Simulation summary

Crystal & Space group & Functional & Result \\
\hline
NiCo₂S₄ & Fd3̄m & r2SCAN & lowest volume plasmon energy Ep 22.47 eV \\
LaSbSe & P4/nmm & r2SCAN+rVV10 & lowest volume plasmon energy Ep 14.56 eV; visible light transmission (VLT) through a 10 nm film 53 %; width of the hyperbolic region 0.67 eV \\
PuAm₂O₆ & P3̄m1 & r2SCAN+U & lowest volume plasmon energy Ep 15.36 eV; width of the hyperbolic region 0.00 eV \\
Ca₃LaIn₄ & R3̄m & r2SCAN & lowest volume plasmon energy Ep 10.54 eV \\
Sc₄Ir₇Si₆ & Im3̄m & r2SCAN & lowest volume plasmon energy Ep 19.83 eV \\
Hf4Co4Si7 & I4/mmm & r2SCAN & lowest volume plasmon energy Ep 20.11 eV; width of the hyperbolic region 0.00 eV \\
Pd3Tl2S2 & R-3m & r2SCAN & lowest volume plasmon energy Ep 17.22 eV \\
SrPdCd₂ & Cmcm & r2SCAN & lowest volume plasmon energy Ep 7.52 eV; width of the hyperbolic region 0.00 eV \\
Rh₃Te₂ & Cmcm & r2SCAN & lowest volume plasmon energy Ep 21.72 eV \\
Sc6Ir7Ga16 & Fm-3m & r2SCAN & lowest volume plasmon energy Ep 16.64 eV \\
Y₂ReC₂ & Pnma & r2SCAN & lowest volume plasmon energy Ep 16.65 eV; width of the hyperbolic region 0.00 eV \\
Ca₃Cu₂ & Cmc2₁ & r2SCAN+rVV10 & lowest volume plasmon energy Ep 8.75 eV \\
Y₂RhIr₃Si₄ & P4̄m2 & r2SCAN & lowest volume plasmon energy Ep 17.17 eV \\
Mn3Co4Al & I4/mmm & r2SCAN & lowest volume plasmon energy Ep 16.55 eV; width of the hyperbolic region 0.00 eV \\
CaAgO₂ & Cmme & r2SCAN & lowest volume plasmon energy Ep 3.26 eV; width Δ(ħω) of the transparency band above the plasmon 0.00 eV \\
DyRh4B4 & P42/nmc & r2SCAN & lowest volume plasmon energy Ep 17.83 eV \\
Ta₆NbRu & I4/mmm & r2SCAN & lowest volume plasmon energy Ep 14.61 eV \\
Ta₂MoRh & Fm3̄m & r2SCAN & lowest volume plasmon energy Ep 11.31 eV \\
Rh₂Sb & Pnma & r2SCAN & lowest volume plasmon energy Ep 20.84 eV; width of the hyperbolic region 0.00 eV \\
Ti₃C & Immm & r2SCAN & lowest volume plasmon energy Ep 14.99 eV; width of the hyperbolic region 0.00 eV \\
Rh₅Si₃ & Pbam & r2SCAN & lowest volume plasmon energy Ep 20.28 eV; width of the hyperbolic region 0.00 eV \\
TmPdIn & P6̄2m & r2SCAN & lowest volume plasmon energy Ep 12.40 eV \\
Mo₅Ge₃C & P6₃/mcm & r2SCAN & lowest volume plasmon energy Ep 22.27 eV \\
Hf₄CuP & P4/mcc & r2SCAN & lowest volume plasmon energy Ep 17.11 eV; width of the hyperbolic region 0.00 eV \\